first intermediate in the cleavage of the Al–P bond of the AlP cluster model Al(OH)<sub>2</sub>(H<sub>2</sub>O)-PH<sub>2</sub> by HF in aqueous solution, 3 further explicit waters, etchant at 1 mol/L, a path on which the metal first binds the new group; at this point: with the bond whole and a new group other than water on the metal by ωB97M-V/SMD//B3LYP-D4 => WBI(Al–P_leaving) 0.83, q<sub>IAO</sub>(central Al) 1.38 e, IAO charge on the leaving P -0.37 e, new-bond Al–F Wiberg index 0.52